First-principles data

[PBEsol (partly with r2SCAN force constants) + T-matrix and Boltzmann transport] 4H-SiC (space group No. 186), In_{C}, 4H phase, 1×10²⁰ defects/cm³ on C h sites, +2 charge state, spin moment 3 μB each, excluding scattering by free carriers, isotropic average (remark: the same calculation in r2SCAN missed its lab check on dopants that give free carriers; the defect's scattering is probably a little low; leaves out scattering by the defect's spin or reorientation; from a small supercell, whose images affect the defect strongly): kL (T = 300 K, boundary scattering length 20 nm) = 23.3 W/(m K), kL (T = 300 K, boundary scattering length 100 nm) = 48.6 W/(m K), kL (T = 300 K, boundary scattering length 1000 nm) = 80.9 W/(m K)
[PBEsol (partly with r2SCAN force constants) + T-matrix and Boltzmann transport] cubic diamond (C), Cl_{i}, charge state -1, free-carrier scattering neglected, defect concentration 1 × 10²⁰ cm⁻³ (remark: the same calculation in r2SCAN missed its lab check on dopants that give free carriers; from a small supercell, whose images affect the defect strongly): kL (T = 300 K, boundary scattering length 20 nm) = 59.7 W/(m K), kL (T = 300 K, boundary scattering length 100 nm) = 147 W/(m K), kL (T = 300 K, boundary scattering length 1000 nm) = 275 W/(m K)